Substitutional Zr on the Si site in Si2ON2 (Cmc21) was studied in r2SCAN with HSE06 band edges, where its ZPL for capture of a valence-band hole (initial charge state -2) equals 5.34 eV, its relaxation energy E_rel (hole capture, initial charge -2) equals 1.37 eV, its average phonon energy for hole capture in charge state -2 equals 72 meV, its classical activation barrier to radiationless hole capture at a centre of charge -2 equals 2.88 eV and its free-to-bound emission linewidth at 300 K (hole capture in charge state -2) equals 0.79 eV.
an isolated neutral Sc–Cr atom pair (lowest electronic state found) was studied in scalar-relativistic r2SCAN, where its highest occupied molecular orbital energy at a separation of 1.8 Å equals -3.69 eV and its highest occupied molecular orbital energy at a separation of 2 Å equals -3.29 eV.
Within harmonic transition-state theory on r2SCAN+rVV10//rev-vdW-DF2, the reaction SiH2OH* → SiH2* + OH* on Si-terminated tetragonal MoSi2(112) (remark: the same calculation in rev-vdW-DF2 missed its lab check on barriers) is found to have a lg(k_fwd/s⁻¹) at 200 °C of 11.5, a lg(k_fwd/s⁻¹) at 300 °C of 11.7, a lg(k_fwd/s⁻¹) at 400 °C of 11.9 and a base-10 logarithm of the per-site reverse rate constant in s⁻¹ at 300 °C and unit coverages of 7.5.
The removal of one surface atom as SiCl4(g) on β-Si3N4(10-10) with 6.8 HCl/nm² adsorbed on the bare surface (1.32 nm² cell) was studied in HSE06//r2SCAN+rVV10 (remark: not checked against measurements; a rebuilt layer, which a real surface needn't reach; an upper bound), where its ΔE_rem (minimum over sites found, any ligands supplied by the surface) equals 2.31 eV.
Within LAK ΔSCF on r2SCAN geometries, a Ga atom (with a share of the trapped electrons; neighbours O at 1.87, 1.90 and 1.93 Å; nearest metal Zn at 2.53 Å; 1.55 Å from the defect) at an O vacancy (charge 0; the missing O was bonded to 1 Ga and 2 Zn; nearest metals Ga at 1.5 Å, Zn at 1.6 Å, Zn at 1.7 Å, Zn at 3.2 Å and Ga at 3.3 Å) in non-crystalline In–Ga–Zn oxide with [In]:[Ga]:[Zn] = 1:1:2 (remark: not checked against measurements; a learned potential made the glass) is found to have a XPS chemical shift ΔEb of the Ga 2p level relative to its mean in the defect-free film of -0.43 eV.
Al3Sc (L12, Cu3Au structure type), Σ5 (310)[001] symmetric tilt GB, Mn on Al site (substituting for Al 0.9 Å from the boundary plane, one solute atom per 1.06 nm²) was studied in r²SCAN (remark: not checked against measurements), where its bulk-to-segregation-site energy difference for the solute, substitutional in bulk Al3Sc as reference (negative = exothermic segregation) equals -1.12 eV.
Within r2SCAN on r2SCAN+rVV10 geometries, a Zr atom (in C9H24N3Zr; bonded to 3 N, and to 2 O of the surface) of the adsorbed product of the step O-H* + Zr(NEtMe)4 → O-Zr(NEtMe)3* + HNEtMe on hydroxyl-covered monoclinic ZrO2(-111) with a bridging OH density of 4.5 × 10¹⁴ cm⁻² (coverage 0.75 per nm²) (remark: the product may have lower forms) is found to have a ground-state QTAIM charge of Zr of 2.43 e, a Bader charge of Zr with the core hole (hole charge included) of 2.38 e and a change in adsorbate Bader electron population from the ground state to the core-hole state (overestimates electron transfer) of 0.40.
Within r²SCAN, F occupying the oxygen site in amorphous 3:1:2 In-Ga-Zn oxide (at an O site originally bonded to In at 2.10 Å, In at 2.18 Å, In at 2.21 Å, In at 2.27 Å) (remark: a learned potential made the glass; not checked against measurements; one site in one model; in a larger cell the conduction band may take its electrons; includes a lasting rearrangement of the glass) is found to have a transition level (+/−) below Ec of -1.47 eV.
the reaction Al(N(CH3)2)3Cl* → Al(N(CH3)2)2Cl* + N(CH3)2* on Al-terminated θ-CuAl2(001) was studied in harmonic transition-state theory on optB88-vdW//rev-vdW-DF2 (remark: the same calculation in rev-vdW-DF2 missed its lab check on barriers), where its lg(k_fwd/s⁻¹) at 200 °C equals 7.1, its lg(k_fwd/s⁻¹) at 300 °C equals 8.1, its lg(k_fwd/s⁻¹) at 400 °C equals 8.7 and its base-10 logarithm of the per-site reverse rate constant in s⁻¹ at 300 °C and unit coverages equals 6.3.
Within HSE06-D3(BJ)//r2SCAN+rVV10, the reaction O-H* + Si3H8 → O-SiH2(SiH3)* + SiH4 on methylated amorphous SiO2 (a model of SiOCH), with 2.8 Si-CH3 and 1.4 OH per nm² (1.45 nm² cell) (remark: r2SCAN+rVV10 missed its lab check on barriers; one patch of a glass that a learned potential made; the slab may have a lower form) is found to have an activation barrier from the adsorbed state of 1.84 eV and an ETS − E(separated reactants) of 1.17 eV.
the insertion SiHCl3(g) + SiF2(g) → SiHCl2SiClF2(g) was studied in PBE0-D3(BJ)//ωB97X-D3(BJ), where its enthalpy of reaction at 298 K equals -141.3 kJ mol⁻¹.
O diffusion along the Σ13 (431)[-111] symmetric tilt grain boundary in bcc Mo was studied in RPBE (remark: the same calculation in r2SCAN missed its lab check), where its O interstitial migration barrier along [-111] equals 0.72 eV and its O interstitial migration barrier along [2-57] equals 1.26 eV.
CH2CHCC on Al/Ir-terminated IrAl(110) was studied in RPBE//rev-vdW-DF2 (remark: the same calculation in rev-vdW-DF2 missed its lab check), where its E_f (vs. CH4(g), H2(g)) equals 6.47 eV.
Within r2SCAN-D4//PBE0-D3(BJ), the gas-phase reaction SiF3(OiPr) → SiF3(OH) + propene (remark: not checked against measurements) is found to have a one-step activation enthalpy at 298 K of 204.8 kJ mol⁻¹.
a rutile cell of 8 TiO2 formula units in which hafnium replaces 1 of the titanium atoms ((110) film at 0% biaxial strain, space group C2/m) was studied in LDA (remark: not checked against measurements; for one orientation of the dopants), where its computed bandgap equals 1.9 eV.
cyclo[CH(SiI3)CHCHCHCH] adsorbed on Si-terminated C49-TiSi2(021) (axes a < c < b) was studied in rev-vdW-DF2 (remark: this method missed its lab check), where its binding energy to the surface (negative if bound) equals -1.37 eV and its formation energy referenced to gas-phase HI, SiH4, CH4 and H2 equals 2.44 eV.
Within HSE06, substitutional F on the O site in corundum-type Ga2O3 (charge +1) is found to have a d(F–Ga) for the 2 closest Ga atoms of 2.03 Å, a stretching force constant between fluorine and each of its 2 nearest gallium atoms of 1.8 eV/Å², a distance from F to each of its 3rd to 4th closest Ga neighbors of 2.29 Å and a F–Ga stretching force constant for the 3rd to 4th nearest Ga atoms of -0.9 eV/Å².
gas-phase negative ion formation via e⁻ + WO2F2 → WOF2⁻ + O was studied in ωB97M-V//ωB97X-D3(BJ) (remark: not checked against measurements), where its reaction threshold energy from thermochemistry at 0 K equals 5.34 eV.
polar orthorhombic (Pca21) ZrO2 with Sc on 6.25% of the cation sites and Nb on 6.25% of the cation sites (stress-free, one quasi-random Zr28Sc2Nb2O64 cell) was studied in r2SCAN+rVV10, where its volume/cation equals 33.63 Å³ and its average polar anion displacement relative to the fluorite structure equals 0.287 Å.
an isolated pair of neutral Be and Fe atoms (lowest electronic state found, spin-unrestricted) was studied in scalar-relativistic r2SCAN, where its ⟨S²⟩(R = 1.4 Å) equals 2.43, its ⟨S²⟩(R = 1.5 Å) equals 2.63, its ⟨S²⟩(R = 1.6 Å) equals 2.82, its ⟨S²⟩(R = 1.8 Å) equals 6.17 and its ⟨S²⟩(R = 2 Å) equals 6.21.
Ru diffusion via vacancies in Cu (Fm-3m) (on Cu's site, paired with a vacancy of Cu) was studied in PBEsol on r2SCAN geometries (remark: the same calculation in r2SCAN missed its lab check on differences between solutes), where its intrinsic diffusion activation energy (equilibrium vacancies) equals 2.54 eV and its diffusion activation energy at constant vacancy concentration equals 1.28 eV.
Within r2SCAN+rVV10, a restructured amorphous Ta2O5 surface bearing OH groups following uptake of 3.1 HF per nm² (1.27 nm² cell) (remark: one patch of a glass that a learned potential made) is found to have a Q_Bader (mean, before modification) of surface Ta that ends up bonded to 1 added F of 3.02 e, a q_Ta from Bader analysis, averaged over surface Ta with 1 bonded added F, after modification of 3.11 e, an average backbond length to O before the modification for surface Ta bound to 1 of the added F (intact backbonds only) of 1.970 Å and a mean Ta–O back-bond length after modification, intact back bonds of surface Ta bonded to 1 added F of 1.991 Å.
the gas-phase dissociative ionization e⁻ + SiMe(OSiH3) → Si(OSiH3)⁺ + CH3 + 2 e⁻ was studied in r2SCAN-D4//ωB97X-D3(BJ) (remark: not checked against measurements), where its reaction threshold energy from thermochemistry at 0 K equals 9.35 eV.
Within r²SCAN, a Ga atom (bonded to 5 O; 3.88 Å from the defect) at an O vacancy holding two H (charge 0; as two H on metals; the missing O was bonded to 3 Zn; nearest metals Zn at 1.6 Å, Zn at 2.1 Å, Zn at 2.3 Å, Zn at 3.1 Å and In at 3.7 Å) in amorphous InGaZnO4 cooled from the melt at 270 K/ps (remark: such values missed their lab check; a learned potential made the glass) is found to have a ⁷¹Ga quadrupolar coupling constant C_Q of 9.6 MHz and an asymmetry parameter η of the electric field gradient tensor of 0.61.